formula  symmetry  case  method  remark  E_f [eV]
2H-aluminium nitride  -  neutral missing Al atom (V_Al), 48-atom supercell, Al-rich conditions  r2SCAN meta-GGA  -  9.58
Ti2Pt2GeSi  R3m  neutral Ge vacancy, 24-atom cell, from the pure elements  rev-vdW-DF2  doubtful: it includes the strain energy of another functional's geometry  3.69
orthorhombic La2NCl3  Ibam  neutral Cl self-interstitial (Cl_i), 24-atom cell, chemical potentials of the pure elements  DFT (PBEsol)  -  0.58
tetragonal barium zirconium oxide (BaZrO3)  I4/mcm  neutral H interstitial (H_i), 30-atom cell, chemical potentials of the pure elements  r2SCAN+rVV10  doubtful: it includes the strain energy of another functional's geometry  2.33
B2 ruthenium monosilicide  -  neutral B interstitial (B_i), 32-atom supercell, Ru-rich conditions  DFT (PBEsol)  -  3.06
CaI2  Pnnm  neutral H interstitial, 24-atom cell, Ca-rich  r2SCAN+rVV10  doubtful: it includes the strain energy of another functional's geometry  2.13
orthorhombic TaW2Si6  Fmmm  neutral Si-on-W antisite (Si_W), 27-atom cell, chemical potentials of the pure elements  DFT (PBE)  -  3.72
monoclinic Sc3InN4  C2/m  neutral missing Sc atom (V_Sc) (site 1 of 4), 32-atom cell, chemical potentials of the pure elements  DFT (PBE)  -  8.74
orthorhombic BaCl2  Pnma  neutral Cl vacancy (12-fold site), 24-atom cell, Ba-rich  DFT (PBE)  -  0.36
trigonal ZrTa2C3  P-3m1  neutral missing Ta atom (V_Ta), 24-atom cell, chemical potentials of the pure elements  DFT (PBEsol)  -  6.11
Co3Ni3P4  Pmm2  neutral Ni vacancy (11-fold site), 30-atom cell, from the pure elements  r2SCAN meta-GGA  -  1.18
rhombohedral HgSnCO  R3m  neutral missing C atom (V_C), 64-atom cell, chemical potentials of the pure elements  MACE-MPA-0 (machine-learned potential)  -  -1.29
monoclinic PdSeS  P21/c  neutral missing S atom (V_S), 24-atom cell, chemical potentials of the pure elements  PET-OMAD-S (machine-learned potential)  -  2.41
Ag6InSn  P4/mmm  neutral Sn interstitial, 32-atom cell, from the pure elements  DFT (PBE)  doubtful  2.37
trigonal NiTeSe  P3m1  neutral missing Se atom (V_Se), 27-atom cell, chemical potentials of the pure elements  PET-OMat-S (machine-learned potential)  doubtful: it includes the strain energy of another functional's geometry  0.91
NbMoAl10  R-3  neutral Al-on-Mo antisite, 48-atom cell, from the pure elements  DFT (PBE)  -  2.28